## GaFeTa2O8 in No. 8
PBEsol results
m_h* (harmonic average over directions): 3.138 mₑ
largest atomic spin magnetic moment: 3.992 Bohr magnetons

## Li2BeSnSe4 in No. 82, pressure: 0.5 GPa
GLLB-SC results
m_h* (harmonic average over directions): 0.639 mₑ

## GaCl2 (gallium(II) chloride) in No. 8
optB88-vdW results
m_h* (harmonic average over directions): 1.041 mₑ

## KNaThCl6 in No. 8, same cell size and shape as KNaPuCl6
PBEsol results
remark: doubtful
m_h* (harmonic average over directions): 2.769 mₑ

## MgSn2Br6 in C2/m
HLE17 results
m_h* (harmonic average over directions): 1.454 mₑ

## r-boron nitride, pressure: 1.5 GPa
r²SCAN+rVV10 results
remark: doubtful
m_h* (harmonic average over directions): 0.915 mₑ

## CH4N2Te in No. 18, pressure: 0.5 GPa
AK13 results
remark: doubtful
m_h* (harmonic average over directions): 1.303 mₑ

## Hf2ZrTiO8 in P-42m, -1% biaxial strain in the (001) plane
PBEsol results
remark: doubtful
m_h* (harmonic average over directions): 2.348 mₑ